First-principles data

PBE+D3(BJ) predicts that MgZn2O3 (Cmc21) (Cmc21 order with 56% unlike pairs) (remark: doubtful: it includes the strain energy of another functional's geometry) has an energy per atom referenced to the Cmc21-ordered phase with 33% unlike pairs of -2.196 meV/atom.